DFT results

| Compound | System | Theory | Remark | Thermochemical threshold at 0 K [eV] |
|---|---|---|---|---|
| gas-phase dissociative ionization e⁻ + GaCl3(SMe2) → GaCl2(SMe2)⁺ + Cl + 2 e⁻ | - | ωB97M-V//ωB97X-D3(BJ) | not checked against measurements | 10.87 |
| dissociative ionization of gaseous BCl₂(OH₂) by electron impact to give BCl₂ + H₂O⁺ + 2 e⁻ | - | ωB97M-V//ωB97X-D3(BJ) | not checked against measurements | 12.80 |
| gas-phase dissociative ionization e⁻ + n-C3F7OCF=CF2 → CF3CF2CFOCFCF2 + F⁺ + 2 e⁻ | parent molecule: perfluoro(propyl vinyl ether) | B2GP-PLYP-D3(BJ)//ωB97X-D3(BJ) | this method's mean absolute error is over its lab check's limit | 22.41 |
| the gas-phase ion-pair formation e⁻ + SiF(NCO) → SiF⁺ + NCO⁻ + e⁻ | - | r²SCAN-D4//ωB97X-D3(BJ) | not checked against measurements | 9.05 |
| gas-phase electron-impact dissociative ionization GaFI + e⁻ → F⁺ + GaI + 2e⁻ | - | B2GP-PLYP-D3(BJ)//ωB97X-D3(BJ) | not checked against measurements | 20.64 |
| the gas-phase ion-pair formation e⁻ + TaH2 → TaH⁺ + H⁻ + e⁻ | - | r²SCAN-D4//ωB97X-D3(BJ) | not checked against measurements; a ground state's spin is unsure | 9.44 |
| gas-phase dissociative electron attachment e⁻ + Si(NEt2)(OMe)3 → Si(NEt2)(OMe)2⁻ + OCH3 | - | B2GP-PLYP-D3(BJ)//ωB97X-D3(BJ) | not checked against measurements | 4.04 |
| gas-phase ion-pair formation e⁻ + GaH3(PMe3) → GaH3⁻ + PMe3⁺ + e⁻ | - | r²SCAN-D4//ωB97X-D3(BJ) | not checked against measurements | 8.20 |
| dissociative electron attachment to gas-phase TaCl₃ yielding TaCl₂⁻ + Cl | - | B2GP-PLYP-D3(BJ)//ωB97X-D3(BJ) | not checked against measurements; a ground state's spin is unsure | 3.31 |
| the gas-phase dissociative electron attachment e⁻ + C2F3Br → CFBrCF⁻ + F | parent molecule: bromotrifluoroethylene | PBE0-D3(BJ)//ωB97X-D3(BJ) | not checked against measurements | 2.91 |
| gas-phase dissociative ionization e⁻ + CH2SiMe3 → SiMe3⁺ + CH2 + 2 e⁻ | parent molecule: trimethylsilylmethyl radical | CCSD(T)//ωB97X-D3(BJ) | not checked against measurements | 10.60 |
| gas-phase electron-impact dissociative ionization SnF₄(OH₂) + e⁻ → F⁺ + SnF₃(OH₂) + 2e⁻ | - | r²SCAN-D4//ωB97X-D3(BJ) | not checked against measurements | 22.18 |
| dissociative ionization of gaseous ZrF₄(AsH₃) by electron impact to give ZrF₄ + AsH₃⁺ + 2 e⁻ | - | ωB97M-V//ωB97X-D3(BJ) | not checked against measurements | 9.99 |
| gas-phase ion-pair formation e⁻ + In(tBu)3 → In(tBu)2⁻ + tBu⁺ + e⁻ | - | r²SCAN-D4//ωB97X-D3(BJ) | not checked against measurements | 7.12 |
| gas-phase dissociative electron attachment e⁻ + SiF2(OEt) → SiF(OEt) + F⁻ | - | PBE0-D3(BJ)//ωB97X-D3(BJ) | not checked against measurements | 1.29 |
| fragmentation of an isolated GaBr₃(CO) molecule into GaBr₃⁻ and CO upon electron attachment | - | CCSD(T)//ωB97X-D3(BJ) | not checked against measurements | -1.73 |
| gas-phase dissociative electron attachment e⁻ + TeH(tBu) → TeH + tBu⁻ | - | B2GP-PLYP-D3(BJ)//ωB97X-D3(BJ) | not checked against measurements | 2.13 |
| the gas-phase ion-pair formation e⁻ + WF3Cl → WF3⁺ + Cl⁻ + e⁻ | - | CCSD(T)//ωB97X-D3(BJ) | not checked against measurements; a ground state's spin is unsure | 8.81 |
| the gas-phase ion-pair formation e⁻ + PdI → Pd⁺ + I⁻ + e⁻ | - | ωB97M-V//ωB97X-D3(BJ) | not checked against measurements | 7.24 |
| EI fragmentation ReI + e⁻ → I⁺ + Re + 2e⁻ in the gas phase | - | ωB97M-V//ωB97X-D3(BJ) | not checked against measurements; includes a large, rough spin-orbit shift; a ground state's spin is unsure | 12.02 |
| the gas-phase dissociative ionization e⁻ + CF3CF2CH3 → CH3CF2⁺ + CF3 + 2 e⁻ | parent molecule: 1,1,1,2,2-pentafluoropropane | PBE0-D3(BJ)//ωB97X-D3(BJ) | - | 11.61 |
| gas-phase dissociative ionization e⁻ + Ni(EtCp)H → NiH + EtCp⁺ + 2 e⁻ | - | r²SCAN-D4//ωB97X-D3(BJ) | not checked against measurements; a ground state's spin is unsure | 10.80 |
| gas-phase DEA reaction SiF₃(NiPr₂) + e⁻ → SiF₂(NiPr₂) + F⁻ | - | ωB97M-V//ωB97X-D3(BJ) | not checked against measurements | 3.71 |
| gas-phase ion-pair formation e⁻ + Hdmamp → (CH3)2NCH2C(CH3)2⁺ (rearranged) + OH⁻ + e⁻ | parent molecule: 1-dimethylamino-2-methyl-2-propanol | r²SCAN-D4//ωB97X-D3(BJ) | not checked against measurements | 7.75 |